First-principles data

Crystal; Symmetry; Functional; Refractive index at 589 nm (perpendicular to the bc plane); Refractive index at 589 nm (along c); Refractive index at 589 nm (along b)
Au5Y2F21; P2/c, monoclinic; r2SCAN shifted to the HSE06 gap; 1.62; 1.70; 1.71